amorphous HfO₂ with 6.7 OH per 100 Å² of surface, reaction O-H* + HfCl4 → O-HfCl3* + HCl at a full inhibitor layer of 1,2,4-triazole (bound by triazole + OH* → C2H2N3* + H2O; 4.2 per nm²), less one molecule per cell,, 1.19 nm² cell / r²SCAN+rVV10 (remark: an unconfirmed saddle; one patch of a glass that a learned potential made) / reacting H-Cl distance at the transition state: 1.33 Å / reacting Hf-O distance at the transition state: 1.93 Å / reacting O-H distance at the transition state (shortest of 3): 0.97 Å / reacting O-H distance at the transition state (longest of 3): 3.54 Å / reacting Hf-Cl distance at the transition state: 2.63 Å
bare TiN(100), RuO4 adsorbed on a full inhibitor layer of butyltrihydroxysilane (bound by Si(nBu)(OH)3 → SiC4H11O3* + ½ H2; 5.6 per nm²), less one molecule per cell,, 1.78 nm² cell / r²SCAN+rVV10 (remark: not checked against measurements; includes a rearrangement of the surface; its electronic state is in doubt; the adsorbed precursor is ionized, so this holds only at about one per cell) / molecular adsorption energy (negative if bound): -1.60 eV